Computed values

Crystal; Space group; System; Theory; Remark; ZPE-uncorrected E_bind(Br_i–vacancy) with attraction taken as positive [eV]; Vacancy trap binding energy for the bromine interstitial (attraction positive, r2SCAN ZPVE included) [eV]
Pd (palladium); Fm-3m; one bromine atom captured by a single vacancy, bromine with 12 Pd in its first coordination shell; PBEsol on rescaled r2SCAN geometries; "not checked against measurements; run without spin, though r2SCAN would give the crystal moments; the small cell strains the interstitial, raising its energy"; 4.59; 4.62